Calculated properties

According to r2SCAN+rVV10, hydroxyl-covered β-Ga2O3(010) (5.8 bridging and 5.8 terminal OH/nm²) after OH-to-F ligand exchange at 8.7 sites/nm² (1.37 nm² supercell) (remark: a rebuilt layer, which a real surface needn't reach) has a mean Bader charge (added F bonded to 1 Ga) of -0.73 e and a mean F-Ga bond length (added F bonded to 1 Ga) of 1.754 Å.
According to r2SCAN+rVV10, initially clean GaN(10-10) after adsorption of 12.2 F atoms per nm² (0.99 nm² supercell) (remark: a rebuilt layer, which a real surface needn't reach) has a mean Bader charge (added F bonded to 2 Ga) of -0.78 e and a mean F-Ga bond length (added F bonded to 2 Ga) of 1.930 Å.
At the r2SCAN+rVV10 level, initially clean AlN(10-10) after adsorption of 19.4 F atoms per nm² (0.93 nm² supercell) (remark: a rebuilt layer, which a real surface needn't reach) shows a mean Bader charge (added F bonded to 2 Al) of -0.91 e and a mean F-Al bond length (added F bonded to 2 Al) of 1.819 Å.
According to r2SCAN+rVV10, F-containing a-Al2O3 with 1.8 HF/nm² adsorbed (rearranged structure) (1.11 nm² supercell) (remark: a rebuilt layer, which a real surface needn't reach; one patch of a glass that a learned potential made) has a mean Bader charge (added H bonded to 1 O) of 0.66 e and a mean H-O bond length (added H bonded to 1 O) of 0.975 Å.
According to r2SCAN+rVV10, initially clean RuAl(110) after adsorption of 4.0 O atoms per nm² (1.00 nm² supercell) (remark: r2SCAN+rVV10's magnetism here may be an artefact; this coverage is unstable against its neighbours, or a lower structure was missed) has a mean Bader charge (added O bonded to 2 Al and 2 Ru) of -1.48 e, a mean O-Ru bond length (added O bonded to 2 Al and 2 Ru) of 2.332 Å and a mean O-Al bond length (added O bonded to 2 Al and 2 Ru) of 1.814 Å.
According to r2SCAN+rVV10, hydroxylated bixbyite Y2O3(111) (3.1 bridging OH/nm²) after adsorption of 1.0 HF/nm² (1.94 nm² supercell) has a mean Bader charge (added H bonded to 1 O) of 0.55 e and a mean H-O bond length (added H bonded to 1 O) of 0.960 Å.
According to r2SCAN+rVV10, the Si0.5Ge0.5(100)-(2×1) surface with one H on each dimer atom, after Br has replaced 6.5 H per nm² (1.23 nm² supercell) (remark: one random arrangement of the alloy) has a mean Bader charge (added Br bonded to 1 Ge) of -0.43 e and a mean Br-Ge bond length (added Br bonded to 1 Ge) of 2.314 Å.
At the r2SCAN+rVV10 level, silicon (100) surface, initially bare with p(2×2) buckled dimers, after adsorption of 5.1 × 10¹⁴ HBr molecules/cm² (1.18 nm² supercell) (remark: a rebuilt layer, which a real surface needn't reach) shows a mean Bader charge (added H bonded to 1 Si) of -0.66 e and a mean H-Si bond length (added H bonded to 1 Si) of 1.484 Å.
According to r2SCAN+rVV10, hydroxylated monoclinic HfO2(-111) (2.3 terminal + 2.3 bridging OH nm⁻²) after adsorbing 0.8 HCl nm⁻² (1.31 nm² supercell) has a mean Bader charge (added H bonded to 1 O) of 0.65 e and a mean H-O bond length (added H bonded to 1 O) of 1.018 Å.
According to r2SCAN+rVV10, initially bare m-ZrO2(-111) after substitution of 10.5 O/nm² by 2 F per O removed (1.33 nm² supercell) (remark: a rebuilt layer, which a real surface needn't reach) has a mean Bader charge (added F bonded to 2 Zr) of -0.74 e and a mean F-Zr bond length (added F bonded to 2 Zr) of 2.130 Å.
At the r2SCAN+rVV10 level, I-covered Al(110) at a coverage of 2.2 I atoms/nm², starting from the clean surface (0.90 nm² supercell) shows a mean Bader charge (added I bonded to 2 Al) of -0.75 e and a mean I-Al bond length (added I bonded to 2 Al) of 2.786 Å.
According to r2SCAN+rVV10, Cl-covered Pd(110) at a coverage of 1.2 Cl atoms/nm², starting from the clean surface (0.86 nm² supercell) (remark: its electronic state is in doubt; r2SCAN+rVV10's magnetism here may be an artefact) has a mean Bader charge (added Cl bonded to 2 Pd) of -0.46 e and a mean Cl-Pd bond length (added Cl bonded to 2 Pd) of 2.414 Å.
At the r2SCAN+rVV10 level, O/c-TaN(100) (cubic phase) with 10.4 O atoms nm⁻² adsorbed on the originally clean surface (0.77 nm² supercell) (remark: a rebuilt layer, which a real surface needn't reach; r2SCAN+rVV10's magnetism here may be an artefact; the slab may be too thin; the starting surface has a lower form) shows a mean Bader charge (added O bonded to 2 Ta) of -1.17 e and a mean O-Ta bond length (added O bonded to 2 Ta) of 1.953 Å.
At the r2SCAN+rVV10 level, H-covered Ir(111) at a coverage of 7.9 H atoms/nm², starting from the clean surface (0.76 nm² supercell) shows a mean Bader charge (added H bonded to 1 Ir) of -0.06 e and a mean H-Ir bond length (added H bonded to 1 Ir) of 1.584 Å.
At the r2SCAN+rVV10 level, a rearranged form of hydroxylated hexagonal La2O3(0001), with OH, after replacing 2.5 OH per nm² by Cl (1.20 nm² cell) shows a mean Bader charge (added Cl bonded to 3 La) of -0.78 e and a mean Cl-La bond length (added Cl bonded to 3 La) of 3.059 Å.
At the r2SCAN+rVV10 level, initially bare Cu(111), after adsorbing 6.1 H per nm² (0.66 nm² cell) shows a mean Bader charge (added H bonded to 3 Cu, in an fcc hollow) of -0.30 e and a mean H-Cu bond length (added H bonded to 3 Cu, in an fcc hollow) of 1.720 Å.